Computed values

compound; space group; functional; bulk modulus [GPa]; expt.
La4Ni2O9; P2/c; r2SCAN+U; 159; -
lanthanum niobate; C2/c; r²SCAN; 114; -
FeTi2SbO8; C2/m; r2SCAN+U; 216; -
KAu4Ga6; I4/mmm; r²SCAN; 68; -
TiCrSi4; F222; r²SCAN; 137; -
Li2Zr5N7; C2/m; r²SCAN; 198; -
ScTi2B2N2; P-6m2; r²SCAN; 253; -
InSiAsS; R3m; r2SCAN+rVV10; 34; -
Sc6AlB8O3; P-3m1; r²SCAN; 193; -
NdAsSe; Pnma; r²SCAN; 76; -
Lu2PSe; R-3m; r2SCAN+rVV10; 95; -
Sc4ZrP5; P63/mmc; PBEsol; 112; -
AgI; F-43m; r2SCAN+rVV10; 32; bulk modulus 24.3 GPa (cubic ZnS type, mean cation polyhedral modulus, equals crystal's by symmetry)
Lu2CrTh3O12; P-42m; r²SCAN; 172; -
Sc3SnB; Pm-3m; PBEsol; 89; -
LiAlSiS4; I222; r²SCAN; 16; -
Sr4Al7Si16; P-43n; r²SCAN; 74; -
tungsten(VI) oxide; P6; r²SCAN; 132; WO3 (P21/c): bulk modulus 27 GPa
SiBCP; R3m; r2SCAN+rVV10; 193; -
MgVN2; R-3m; PBEsol; 224; -
YCoB4; Pbam; r²SCAN; 202; -
NbVO4; P-421m; r2SCAN+U; 217; -
copper(II) tantalate; Pbcn; r2SCAN+U; 153; -
cobalt metavanadate; Pbcn; r2SCAN+U; 160; -